Calculated properties

r²SCAN+rVV10 gives (2,4-dimethylpentadienyl)(ethylcyclopentadienyl)ruthenium adsorbed on amorphous SiO2 with 4.1 Si-CH3 per nm² (adsorbed without dissociation, 0.69/nm²) (remark: one small patch, and a learned potential made the glass) a Q_Bader(adsorbate), net of 0.02 e and an E_vac(after adsorption) − E_vac(before adsorption) of -0.06 eV.
rev-vdW-DF2 predicts that Ru(C6H6)(chd) adsorbed on Ru(0001) precovered with 7.5 NH per nm² (1.59 nm² cell, chd: 1,3-cyclohexadiene) has an adsorbate net charge from Bader charge analysis of -0.02 e, a work function change upon adsorption, ΔΦ of -0.04 eV and a harmonic ν_max of the adsorbate of 3104 1/cm.
rev-vdW-DF2 predicts that the BF₂ adsorbate on Mo(321) has an adsorbate net charge from Bader charge analysis of -0.66 e, a Δφ on adsorption at 1.11 nm² per adsorbate of 0.15 eV and a harmonic ν_max of the adsorbate of 1004 1/cm.
rev-vdW-DF2 predicts that SiCl₃ adspecies on the Si termination of TaSi₂(101̄2) has an adsorbate net charge from Bader charge analysis of -0.48 e, a Δφ on adsorption at 1.53 nm² per adsorbate of 0.57 eV and a harmonic ν_max of the adsorbate of 479 1/cm.
rev-vdW-DF2 predicts that CH2CCHC adsorbed on Rh(111) has an adsorbate net charge from Bader charge analysis of -0.50 e, a Δφ on adsorption at 1.01 nm² per adsorbate of -0.47 eV and a harmonic ν_max of the adsorbate of 3028 1/cm.
r²SCAN+rVV10 gives HCl adsorbed on Ge(110), with one H on each top Ge atom (coverage 0.74 per nm², intact) a Q_Bader(adsorbate), net of -0.03 e and an E_vac(after adsorption) − E_vac(before adsorption) of 0.28 eV.
r²SCAN+rVV10 predicts that H₂O adsorption on NH₂- and H-covered Si(100)-2×1, one NH₂ and one H per dimer, all NH₂ on the same side of the row (adsorbed without dissociation, 0.85/nm²) has a Q_Bader(adsorbate), net of -0.05 e and an E_vac(after adsorption) − E_vac(before adsorption) of -0.06 eV.
r²SCAN+rVV10 gives atomic N adsorbed on the clean MgO(100) surface (coverage of 0.71 nm⁻²) a Q_Bader(adsorbate), net of -0.67 e, an E_vac(after adsorption) − E_vac(before adsorption) of 0.31 eV and a modulus of the adsorbate's Hirshfeld-projected spin magnetic moment of 0.73 μB.
rev-vdW-DF2 predicts that surface-bound CH₃CNCH₂ on aluminum-terminated θ-CuAl₂(001) has an adsorbate net charge from Bader charge analysis of -1.55 e, a Δφ on adsorption at 1.46 nm² per adsorbate of -0.37 eV and a harmonic ν_max of the adsorbate of 3127 1/cm.
rev-vdW-DF2 gives CH₂CH on Al/Rh-terminated RhAl(110) an adsorbate net charge from Bader charge analysis of -0.55 e, a Δφ on adsorption at 1.01 nm² per adsorbate of -0.29 eV and a harmonic ν_max of the adsorbate of 3050 1/cm.
r²SCAN+rVV10 predicts that TiF4 adsorbed on hydroxylated monoclinic HfO2(-111), with 2.3 terminal OH and 2.3 bridging OH per nm² (coverage 0.76 per nm², intact) (remark: distant slab atoms move, so it may depend on the cell's size) has a Q_Bader(adsorbate), net of -0.26 e and an E_vac(after adsorption) − E_vac(before adsorption) of 0.35 eV.
r²SCAN+rVV10 predicts that CF₃COOH adsorbed on the bare (111) facet of Cu (adsorbed without dissociation, 1.14/nm²) has a Q_Bader(adsorbate), net of -0.08 e and an adsorption-induced work function change of -0.03 eV.
r²SCAN+rVV10 gives GaEt3 adsorbed on bare α-Al2O3(0001) (adsorbed without dissociation, 0.73/nm²) (remark: at best metastable, as a reacted form is lower in r2SCAN+rVV10) a Q_Bader(adsorbate), net of -0.10 e and an E_vac(after adsorption) − E_vac(before adsorption) of -0.45 eV.
rev-vdW-DF2 predicts that CH₃CH₂CHC on Ni/Si-terminated NiSi(111) has an adsorbate net charge from Bader charge analysis of -2.00 e, a Δφ on adsorption at 1.16 nm² per adsorbate of -0.30 eV and a harmonic ν_max of the adsorbate of 3014 1/cm.
r²SCAN+rVV10 gives the SiF₄/C54-TiSi₂(001) adsorption system with a bare substrate (adsorbed without dissociation, 0.64/nm²) (remark: the thin slab distorts; the surface is metastable, as it has a lower form; a bond of the surface opens) a Q_Bader(adsorbate), net of -0.97 e and an adsorption-induced work function change of 0.61 eV.
rev-vdW-DF2 gives Ta(CH3CH(CH2)CH3)F4 adsorbed on Al-terminated Al3Ta(110) an adsorbate net charge from Bader charge analysis of -2.18 e, a Δφ on adsorption at 1.4 nm² per adsorbate of -0.09 eV and a harmonic ν_max of the adsorbate of 3021 1/cm.